Simulation summary

Formula  Symmetry  Method  Cell volume per atom [Å3/atom]
Pt2Si3  P63/mmc, No. 194  SevenNet-l3i5 (machine-learned potential)  16.3
Hf2ZrPdNiCuAl3  Pm  r²SCAN  16.4